CCSD(T)//ωB97X-D3(BJ) run on the gas-phase dissociative electron attachment e⁻ + WH2Cl → WHCl⁻ + H (remark: not checked against measurements) finished: thermodynamic threshold (T = 0 K) = 1.47 eV
rev-vdW-DF2 run on C6H6/TiSi(210) (Si termination, lattice parameters b < c < a) (remark: this method missed its lab check on binding energies) finished: adsorption free energy in the harmonic approximation at 200 °C and 10 Pa = 0.48 eV, adsorption free energy in the harmonic approximation at 300 °C and 10 Pa = 0.70 eV, adsorption free energy in the harmonic approximation at 400 °C and 10 Pa = 0.92 eV
transition-state theory on HSE06-D3(BJ)//r2SCAN+rVV10 run on β-Si3N4(0001) surface terminated with 6.0 OH nm⁻² and 6.0 NH nm⁻², reaction O-H* + HfCp(NMe2)3 → O-Hf(C5H5)(NMe2)2* + HNMe2 (HfCp(NMe2)3 = (cyclopentadienyl)tris(dimethylamido)hafnium), 1.50 nm² supercell, gas pressure 10 Pa (remark: r2SCAN+rVV10 missed its lab check on sticking probabilities; an upper limit; no saddle was found; the slab has a lower form) finished: log10 of the reactive uptake coefficient at 250 °C = 0.0
r2SCAN with a full core hole run on amorphous In2O3, hydroxyl's O at interstitial H (charge +1) (remark: such values missed their lab check; a learned potential made the glass; some sites aren't minima in HSE06; some sites include a lasting rearrangement of the glass) finished: O K-edge XANES onset energy shift with respect to the same atom in the defect-free host, 16-site average = 2.07 eV, O K-edge absorption onset shift relative to the same atom without the defect, minimum over 16 sites = 1.42 eV, shift of the O K-edge absorption threshold with respect to the same atom in the absence of the defect, maximum across 16 sites = 2.52 eV, site-to-site variation in the shift of the oxygen K-edge onset (1σ, 16 sites) = 0.29 eV, shift of the onset of the O K-edge absorption (relative to the same atom without the defect, mean over the 4 sites where it's bonded to 2 In) = 1.88 eV, shift of the onset of the O K-edge absorption (relative to the same atom without the defect, mean over the 11 sites where it's bonded to 3 In) = 2.13 eV
DFT-r2SCAN run on amorphous InGaZnO4 of low density (5.24 g/cm³), O atom (bonded to 1 In, 2 Ga and 1 Zn; 3.06 Å from the defect) at an O vacancy holding one H (charge -1; as H on metal; the missing O was bonded to 1 Ga and 2 Zn; nearest metals Zn at 1.3 Å, Zn at 1.6 Å, Ga at 1.7 Å, In at 3.1 Å and Zn at 3.5 Å) (remark: not checked against measurements; a learned potential made the glass; metals trap two of the electrons, and in HSE06 such forms are almost never as stable as charge +1; without the cell's charged background, about 0.2 eV higher per unit of positive charge; with the core hole its sign may differ) finished: initial-state oxygen 1s core-electron binding energy minus its mean value in the film without defects = -0.17 eV, initial-state ΔBE(O 1s) vs. the same atom without the defect = -0.02 eV
DD-r2SCAN run on 4H-SiC, N on the C site adjacent to O on the C site, lowest-energy structure taken separately for each charge (remark: not checked against measurements) finished: ΔV_rel (q = -1, EF = EV) = 4.9 Å^3, ΔV_rel (q = -1, EF = EC) = 4.5 Å^3, dE_f/dε_∥ ((001) biaxial strain, tension positive, charge state -1, EF = E_VBM) = -250 meV/%, dE_f/dε for uniaxial stress ∥ [100] (ε > 0 in tension, q = -1, EF = E_VBM, min. over orientations) = -162 meV/%, strain coefficient of the formation energy (tension positive) for uniaxial loading along [100] with free lateral relaxation, most positive over orientations, charge -1, Fermi level at EV = -56 meV/%
TASK run on interstitial O near the interface of SiO2 on Si3N4, 5.5 Å into the amorphous SiO2 from interface 1, bonded to 2 Si at charge 0, bonded to 2 Si at charge -2 (remark: one site in one model; a metastable level in HSE06; the defect moves or rebonds away from this site; the same calculation in HSE06 missed its lab check) finished: trap energy ET − EV for the 0/-1 transition, with respect to the a-Si3N4 valence band = 0.98 eV
binary-encounter-Bethe (BEB) theory on Hartree-Fock orbitals with an ωB97M-V threshold run on gaseous SiH3(dmae), name: (2-dimethylaminoethoxy)silane (remark: not checked against measurements) finished: total ionization cross section at an incident electron energy of 70 eV = 17.6 Å², total ionization cross section at an incident electron energy of 100 eV = 17.3 Å², total ionization cross section at an incident electron energy of 200 eV = 13.9 Å², total ionization cross section at an incident electron energy of 500 eV = 8.20 Å², total ionization cross section at an incident electron energy of 1000 eV = 4.98 Å²
HSE06 on r2SCAN+rVV10 geometries run on La–Ce co-doped polar o-phase HfO2 (Pca2_1) with La on 12.5% and Ce on 6.25% of cation sites, compensated by vacancies on 3.12% of O sites, cell relaxed to zero stress, single Hf26La4Ce2O62 SQS, all units switched together via the tetragonal structure (remark: not checked against measurements; the polar phase is strongly distorted; the tetragonal structure is distorted; the reversed state isn't stable) finished: ΔE‡ to reach the t phase = 18.9 meV per formula unit
r2SCAN+rVV10 run on clean (0001)-oriented α-Al2O3 slab, reaction Al* + 3 HCl(g) + PMe3(g) → Al vacancy holding 3 H + AlCl3(PMe3)(g) at a top Al atom (originally bonded to 3 O), 1.37 nm² slab cell (remark: not checked against measurements) finished: total reaction energy per atom removed = -3.06 eV
r2SCAN on r2SCAN+rVV10 geometries run on bare cubic TaN(100), distorted, C atom (in C4F2; bonded to F and C, and to N of the surface) of reacted hexafluorobutadiene (split into C4F2 (on N and Ta) and 4 × F (on Ta)), coverage 0.65 per nm² (remark: the thin slab distorts; the surface is metastable, as it has a lower form; other products may be lower) finished: Bader atomic charge q(C) in the electronic ground state = 1.05 e, Bader charge of C with the core hole (hole charge included) = -0.09 e, extra electrons in the adsorbate's Bader volumes with the core hole relative to the ground state (overestimate of charge transfer) = 1.44
ωB97M-V/C-PCM//B3LYP-D4 run on cleavage of the Si–O bond by HF in water for the Si(OH)3-OSiH3 cluster model of SiO2, 3 extra explicit H2O, [etchant] = 1 M, associative pathway (remark: this method missed its lab check; in ωB97M-V/SMD it lies below a neighboring minimum, so is no barrier from that side) finished: G_rel of the 2nd TS (H transfer, 25 °C, reference: reactants at infinite separation) = 42.4 kJ mol⁻¹, free energy at 25 °C of the third activated complex (cleavage of the Si-O bond) with the separated reactants taken as zero = 36.7 kJ mol⁻¹